Computed values

rVV10 predicts that HfTeSe (space group C2/m) (at 4 GPa) has a lowest zone-centre optic mode frequency (negative when imaginary) of 59.68 cm⁻¹.
DFT-HSE06 gives Rb2VCl3F (space group Immm) (remark: not the ground state) a lowest zone-centre optic mode frequency (negative when imaginary) of 47.24 cm⁻¹.
DFT-r2SCAN gives Ag3Al4Co (space group P4/mmm) (remark: without LO-TO splitting) a highest phonon wavenumber at q = 0 (without LO–TO splitting) of 375 cm⁻¹.
DFT-PBEsol gives HfY4Zn6Zr (space group C2/m) a formation enthalpy of -0.27 eV per atom.
DFT-r2SCAN predicts that MnO6Pd2Pt (space group Cmmm) (-0.75% biaxial strain in the (001) plane) has a distance from O to its farthest first-shell neighbor of 2.143 angstrom and an ε_⊥ (normal to the (001) plane) of 1.009 %.
DFT-HSE06 gives AsGa4N2P (space group Pm) (remark: without LO-TO splitting) a highest phonon wavenumber at q = 0 (without LO–TO splitting) of 590 cm⁻¹.
HSE06+D3 gives Al2Te5 (space group Cmc21) (remark: without LO-TO splitting) a highest phonon wavenumber at q = 0 (without LO–TO splitting) of 393 cm⁻¹.
SOGGA gives AgHg2ScSe4 (space group I-42m) a formation enthalpy of -0.51 eV per atom.
DFT (LDA) gives LaPtSb (space group P63mc) a volume of 24.0 Å³ per atom.
DFT-r2SCAN predicts that Pd2RhAl (space group P4/mmm) has a D_calc of 10.01 g/cm3, an average nearest-neighbor distance ⟨d_NN⟩ of 2.683 angstrom, a cell parameter a of 3.794 angstrom, a unit cell dimension c of 3.950 angstrom and an average Pd-site bond length (12 nearest neighbors) of 2.720 angstrom.
PBEsol+D3(BJ) predicts that HNSr (space group I4mm) has an effective mass of electrons of 0.29 m0.
PET-OMat-S+D3(BJ) (machine-learned potential) predicts that Cs2F5MoO (space group I4mm) (-3.6% biaxial strain in the (001) plane) has a lowest zone-centre optic mode frequency (negative when imaginary) of 49.71 cm⁻¹.
DFT-PBEsol gives AlF9Sc2 (space group P-3m1) a VRH shear modulus G of 49.96 GPa, an E_Hill of 129.4 GPa, a frequency of the highest optical mode at Γ in the computed cell of 686.1 cm⁻¹, an AlF3–ScF3 mixing energy (Pm-3m endmembers as reference) of -2.003 meV atom⁻¹, a Voigt-Reuss-Hill Poisson ratio ν_VRH of 0.295 and an aggregate compressional wave velocity V_P of 7.941 km/s.
DFT-PBEsol gives ScMnPb (space group P63/mmc) a bulk modulus of 83 GPa.
DFT (LDA) predicts that MgTiRhTl (space group F-43m) (remark: without LO-TO splitting) has a highest phonon wavenumber at q = 0 (without LO–TO splitting) of 302 cm⁻¹.
DFT-HSE06 predicts that S2TeZn3 (space group I212121) (remark: without LO-TO splitting) has a highest phonon wavenumber at q = 0 (without LO–TO splitting) of 323 cm⁻¹.
PET-MAD-S 1.6 (machine-learned potential) gives CuRu2Sc3 (space group P4/mmm) a c44 of 43.99 GPa, a Voigt-Reuss-Hill Poisson ratio ν_VRH of 0.288, an aggregate compressional wave velocity V_P of 5.218 km/s, a polycrystalline transverse sound velocity of 2.847 km/s and a Debye temperature Θ_D from the average sound velocity of 370.8 K.
r2SCAN+rVV10 predicts that magnesium stannide (Mg2Sn) (space group P63/mmc) (on the lattice of Mg2Ga) (remark: doubtful) has a density of electronic states g(E) within roughly 0.2 eV on either side of the Fermi level of 0.335 states/eV per atom.
PET-MAD-S 1.6 (machine-learned potential) gives AlHg2KS4 (space group I222) a formation enthalpy of -0.89 eV per atom.
TM predicts that InSTe (space group Cmcm) (at 1.5 GPa) has a calculated E_gap of 0.00 eV.
SCAN gives AlCrGa3 (space group R-3m) a formation enthalpy of -0.08 eV per atom.
DFT-PBEsol gives CdLiRbS2 (space group I-4m2) a Debye temperature Θ_D from the average sound velocity of 224.6 K.
SCAN+rVV10 gives CaGe4O9 (space group C2) (-1% biaxial strain in the (010) plane) a calculated E_gap of 3.85 eV.
HSE06+D3 predicts that KTlO (space group R-3m) has a calculated E_g^dir of 2.449 eV.